Q: What does r²SCAN give for a (11-1)-oriented monoclinic Ag4MnGe2S7 surface (space group #9) (terminated by S over Ag, from the bulk band edges)?
A: The electron affinity χ is 4.45 eV.

Task: estimate the r²SCAN result for a (100)-oriented tetragonal NdZnAsO surface (space group #129) (terminated by NdZnAsO over NdZnAsO, from the bulk band edges) (remark: 4f levels left out).
Answer: electron affinity χ 2.71 eV

Q: What does r²SCAN give for a (100)-oriented monoclinic AlVO4 surface (space group #12) (terminated by O over V, from the bulk band edges)?
A: The electron affinity χ is 6.97 eV.

Q: What does HSE give for a (10-3)-oriented monoclinic Ca4Ta2O9 surface (space group #14) (terminated by Ca2Ta2O5 over O, from the bulk band edges)?
A: The electron affinity χ is 1.63 eV.

Q: What does HSE give for a (100)-oriented tetragonal AgBiCr4O14 surface (space group #79) (terminated by O over O, half a plane of O and Cr, from the bulk band edges)?
A: The electron affinity χ is 6.03 eV.

Q: What does HSE give for a (111)-oriented monoclinic NiS6F2 surface (space group #12) (terminated by S over S, S (out of SF), S (out of SF) and S, from the bulk band edges)?
A: The electron affinity χ is 3.20 eV.

Q: What does r²SCAN give for a (110)-oriented defect chalcopyrite ZnAl2Se4 surface (terminated by half a plane of AlSe2 over ZnAlSe2, from the bulk band edges)?
A: The electron affinity χ is 4.01 eV.

Q: What does HSE give for a (001)-oriented monoclinic Ba4Mg(CN2)4F2 surface (space group #14) (terminated by BaN2 over C, from the bulk band edges)?
A: The electron affinity χ is -0.02 eV.

Q: What does HSE give for a (110)-oriented orthorhombic K2CuF4 surface (space group #64) (terminated by F over KF, from the bulk band edges)?
A: The electron affinity χ is 2.54 eV.

Q: What does r2SCAN+rVV10 give for a (10-10)-oriented trigonal Ba3TeS2 surface (space group #164) (terminated by half a plane of BaTe over BaS, from the bulk band edges)?
A: The electron affinity χ is 2.64 eV.

Q: What does r²SCAN give for a (01-12)-oriented rhombohedral K2LiAlH6 surface (space group #166) (terminated by K over H, from the bulk band edges)?
A: The electron affinity χ is 0.26 eV.

Task: estimate the r²SCAN result for a (10-11)-oriented rhombohedral Sr6CaSn(BO3)6 surface (space group #148) (terminated by Sr over 2 O, from the bulk band edges).
Answer: electron affinity χ 0.18 eV

Task: estimate the HSE result for a (100)-oriented orthorhombic ZnSiO3 surface (space group #72) (terminated by half a plane of Zn over 2 O, from the bulk band edges).
Answer: electron affinity χ 2.03 eV

Task: estimate the HSE result for a (11-1)-oriented monoclinic K4Ge(P2S6)2 surface (space group #15) (terminated by S over half a plane of K, S, S and K, from the bulk band edges).
Answer: electron affinity χ 2.71 eV

Task: estimate the r2SCAN+rVV10 result for a (33-1)-oriented monoclinic HgCd2Te3 surface (space group #9) (terminated by HgCd2Te3 over HgCd2Te3, from the bulk band edges).
Answer: electron affinity χ 4.75 eV

Q: What does r²SCAN give for a (010)-oriented monoclinic Ba5SrO6 surface (space group #12) (terminated by Ba2O2 over BaSrO2, from the bulk band edges)?
A: The electron affinity χ is 0.33 eV.

Q: What does r2SCAN+U give for the (101) surface of RbMnF4·H2O (space group C2/c) (ending in Rb over FH, from the bulk band edges)?
A: The electron affinity χ is 3.80 eV.

Task: estimate the r²SCAN result for a (01-1)-oriented triclinic Gd5Y11O24 surface (space group #1) (terminated by O over GdO, O and Y2O, from the bulk band edges).
Answer: electron affinity χ 0.77 eV

Task: estimate the r²SCAN result for a (100)-oriented tetragonal Ba7SrTi8O24 surface (space group #107) (terminated by half a plane of Ti8O16 over Ba7SrO8, from the bulk band edges).
Answer: electron affinity χ 3.27 eV

Task: estimate the HSE result for a (201)-oriented orthorhombic Ba3AlAs3 surface (space group #64) (terminated by Ba over As, Ba, As, Al, Ba, As and Ba, from the bulk band edges).
Answer: electron affinity χ 1.89 eV

Task: estimate the r²SCAN result for the (121) surface of LuAlO3 (space group Imma) (ending in 2 O over O, from the bulk band edges).
Answer: electron affinity χ 1.92 eV

Q: What does r2SCAN+rVV10 give for a (001)-oriented monoclinic Ag2Ga2TeSe3 surface (space group #5) (terminated by Ag over Te, from the bulk band edges)?
A: The electron affinity χ is 4.45 eV.

Task: estimate the r2SCAN+rVV10 result for a (100)-oriented orthorhombic ZrP2S7 surface (space group #70) (terminated by S over S and S, from the bulk band edges).
Answer: electron affinity χ 4.67 eV

Task: estimate the HSE result for a (110)-oriented orthorhombic MgCrO4 surface (space group #63) (terminated by O over Cr and 2 O, from the bulk band edges).
Answer: electron affinity χ 6.92 eV